Simulation summary

An O atom (bonded to 1 In, 1 Ga and 1 Zn at 1.82 to 2.24 Å) in InGaZnO<sub>4</sub> quenched into the amorphous state at 270 K ps⁻¹ (defect-free, melt-quenched sample 7) was studied in r2SCAN with semicore states (remark: such values missed their lab check; a learned potential made the glass), where its NQCC C_Q for ¹⁷O equals 5.65 MHz.